Calculated properties

| Compound | Space group | Case | experiment | Functional | Remark | Result |
|---|---|---|---|---|---|---|
| tetragonal Cd1 Cu2 O2 S2 Sr2 | I4/mmm | on the lattice of Sr2Cu2ZnO2S2 | - | OFR2 | - | density of states within about 0.2 eV of the Fermi level 0.045 states/eV per atom |
| cubic Ag5 Sr1 | F-43m | on the lattice of CaAg5 | - | MS2 | - | density of states within about 0.2 eV of the Fermi level 0.491 states/eV per atom |
| orthorhombic ruthenium diboride | - | +2.25% shear strain between [001] and [100] | - | LDA | - | density of states within about 0.2 eV of the Fermi level 0.213 states/eV per atom; energy relative to the unstrained cell 1.334 meV/atom; shear stress 2.117 GPa |
| hexagonal Mn3Ge | - | -2.25% uniaxial strain along [0001] | unstrained Mn3Ge (hexagonal, P63/mmc): ordered moment 2 μB (for Mn, neutron diffraction) | OFR2 | - | density of states within about 0.2 eV of the Fermi level 0.641 states/eV per atom; spin polarisation near the Fermi level -22.76 %; largest spin moment on one atom 3.156 μB |
| Sn2Se | P63/mmc | - | - | HSE06 | doubtful | density of states within about 0.2 eV of the Fermi level 0.414 states/eV per atom |
| PtNiSi | P3m1 | - | - | HSEsol | - | density of states within about 0.2 eV of the Fermi level 0.288 states/eV per atom |
| NiAs-type titanium arsenide | - | at 8 GPa | - | vdW-DF3-opt1 | - | density of states within about 0.2 eV of the Fermi level 0.768 states/eV per atom; mean Fermi velocity 3.130 10⁵ m/s |
| orthorhombic Au3 Pt1 | Pmm2 | - | - | BEEF-vdW | - | density of states within about 0.2 eV of the Fermi level 0.432 states/eV per atom; mean Fermi velocity 7.273 10⁵ m/s |
| orthorhombic Ga3 In2 N4 Sb1 | Imm2 | - | - | HSE06 | - | density of states within about 0.2 eV of the Fermi level 0.086 states/eV per atom |
| Sc3Ru2Ga | P4/mmm | - | - | optPBE-vdW | - | density of states within about 0.2 eV of the Fermi level 0.516 states/eV per atom |
| tetragonal silver(I,III) oxide | P4_2/mmc | - | - | WC | - | density of states within about 0.2 eV of the Fermi level 0.441 states/eV per atom; mean Fermi velocity 3.584 10⁵ m/s |
| Sr2NiO2F2 | I4/mmm | - | - | PBEsol | - | density of states within about 0.2 eV of the Fermi level 0.424 states/eV per atom; spin polarisation near the Fermi level -66.32 %; shear modulus (Hill average) 47.66 GPa; Young's modulus (Hill average) 123.8 GPa; elastic constant C11 158.6 GPa; elastic constant C12 105.4 GPa |